{"compound": "bixbyite diindium trioxide", "space_group": "Ia-3", "system": "vacancy-Hf pair (V_O–Hf_In), at the In site with 6 O neighbors (average distance 2.19 Å), spin moment 1 μB in the +2 charge state and 0 μB in the +1 charge state", "method": "HISS", "remark": "the pair isn't bound at some charges; from an extrapolated curve; such values missed their lab check", "relaxation energy (charge +1, from the geometry of charge +2) [eV]": 0.66, "Huang Rhys factor (charge +1, from the geometry of charge +2)": 26}